Computed values

At the HSE06 level, oxygen vacancy near the a-SiO$_{2}$/a-InGaZnO$_{4}$ interface (a-InGaZnO$_{4}$ side, 6.3 Å from interface 2, local coordination 2 In + 2 Zn) (remark: one site in one model) shows a total spin magnetization in charge state +2 of 0.00 μ_B and a shortest Zn-Zn distance across the vacancy in charge state +2 of 3.40 Å.

At the HSE06 level, an interstitial C atom close to the interface between SiO$_{2}$ and 4H-SiC(1$\bar{1}$00) (0.9 Å into the 4H-SiC from interface 1, bonded to 3 C at charge +2, bonded to 3 C + 1 Si at charge -4) (remark: one site in one model; the defect moves or rebonds away from this site) shows a total spin magnetization in charge state -2 of 0.00 μ_B, a minimum bond length at the C atom (C–C bond), charge state -2 of 1.41 Å and an IAO charge on the carbon atom (q = -2) of 0.11 e.